First-principles data

At the PBE level, SnZrO₄ [Pc] shows a heat of formation of -2.51 eV atom⁻¹. At the MACE-MPA-0 (machine-learned potential) level, CrTaN₂ [P-6] shows a volume per atom of 10.0 Å^3/atom. At the LDA level, Sc4CuAgAl2 [P4/mmm] (+2% biaxial strain in the (001) plane) shows an ε⊥ (normal to the (001) plane) of -2.753 %. According to PBE, B2 MoW (-4.5% strain applied along the [111] axis) (remark: without LO-TO splitting) has a highest phonon wavenumber at q = 0 (without LO–TO splitting) of 215 cm-1. According to PBEsol, Sr2BiTaO6 [R-3] (remark: without LO-TO splitting) has a highest phonon wavenumber at q = 0 (without LO–TO splitting) of 756 cm-1. According to optB86b-vdW, SiSI2 [C2/m] (+3% uniaxial strain along [010]) has a D(E) averaged from about 0.2 eV below to about 0.2 eV above EF of 0.501 states/eV per atom. According to LDA, TlGaPAs [Pmm2] (+2% uniaxial strain along [001], other dimensions held) has a lowest ω_opt(Γ) (< 0 if imaginary) of 52.59 cm-1. According to PET-OMat-S (machine-learned potential), Ge₃Sn₂SiN₈ [Pm] (remark: without LO-TO splitting) has a highest phonon wavenumber at q = 0 (without LO–TO splitting) of 900 cm-1. According to r2SCAN, rutile tungsten(IV) oxide (remark: doubtful: the average over energy may be far from the value at the Fermi level itself, and can even change the other way) has a D(E) averaged from about 0.2 eV below to about 0.2 eV above EF of 0.292 states/eV per atom. According to r2SCAN, ZnS [P3m1] has a unit-cell parameter a of 3.809 Å, a lattice parameter c of 31.12 Å, a volumetric mass density of 4.138 g cm⁻³, an average nearest-neighbor distance ⟨dNN⟩ of 2.333 Å, a shortest S–neighbor distance in the first coordination shell of 2.332 Å and a maximum distance from S to its first-shell neighbors of 2.338 Å. In experiments on ZnS (hexagonal, P63mc), the density is 3980 kg/m³ (298 K). At the GW (G0W0 from PBE) level, AlNbO4 [Cmmm] shows a calculated bandgap of 2.91 eV. According to SevenNet-0 (machine-learned potential), Pt₂ZrY [Amm2] has a heat of formation of -1.12 eV atom⁻¹. At the r2SCAN level, an atomically thin sheet of iron trichloride shows an EA of 6.41 eV. According to TPSS, κ-Co₃AlC [Pm-3m] (remark: doubtful) has a D(E) averaged from about 0.2 eV below to about 0.2 eV above EF of 0.489 states/eV per atom. At the PBEsol level, a sheet of WMoTe4 shows a unit-cell parameter a of 3.423 Å, a lattice constant b of 6.262 Å, an average nearest-neighbor distance ⟨dNN⟩ of 2.724 Å and a thickness excluding van der Waals radii of 4.138 Å. At the GFN1-xTB (tight binding) level, Al₃Ga₂P₄As [R3m] shows a second-order elastic constant C44 of 32.36 GPa, a Poisson's ratio from the Hill-averaged bulk and shear moduli of 0.270, a HV (empirical estimate) of 5.547 GPa, a polycrystalline longitudinal sound velocity of 6.054 km/s, a vt (polycrystal) of 3.399 km/s and a Debye characteristic temperature from elastic data of 402.6 K.